First-principles data

crystal; symmetry; method; remark; largest atomic spin magnetic moment [μ_B]; magnitude of the largest atomic orbital magnetic moment [μ_B]
BaOsF6; R-3m; PBEsol+SOC; doubtful: the moment doesn't fit the electron count, so bands are partly filled on this k-mesh; 1.093; 0.398